DFT results

Compound  Symmetry  System  Theory  Remark  Result
rutile GeO2  P42/mnm  Zn_Ge defect, net spin 3 μB at charge +1 and 2 μB at charge 0  DD-r2SCAN  such barriers missed their lab check, and real ones can be far lower  classical barrier to hole trapping by the defect in charge state 0, from configuration-coordinate curves 0.01 eV; hole capture barrier from Marcus theory (initial charge state 0) 0.02 eV
diamond-cubic Ge  Fd-3m  Ga on Ge's site next to S on Ge's site, net spin 1 μB at charge 0 and 0 μB at charge -1  HISS  it has rearranged away from the named sites; one vibration describes it poorly; from an extrapolated curve; such barriers missed their lab check, and real ones can be far lower  classical barrier to hole trapping by the defect in charge state -1, from configuration-coordinate curves 0.04 eV